DFT results

Compound & Case & Theory & Remark & Oxygen K-edge photoabsorption cross section at peak 1 of 2 [Mb] & σ$_{peak}$ (O K-edge, 2nd of 2 peaks) [Mb] \\
\hline
amorphous InGaZnO4 of low density (4.75 g/cm³) & O atom (neighbours Ga at 1.82 Å (which has 4 O), Zn at 1.94 Å (4 O), In at 2.04 Å (4 O)), defect-free, quenched sample 2, 1 eV broadening, energy scale calibrated to ZnO's measured peak & r2SCAN with half a core hole & not checked against measurements; a learned potential made the glass & 1.34 & 0.65 \\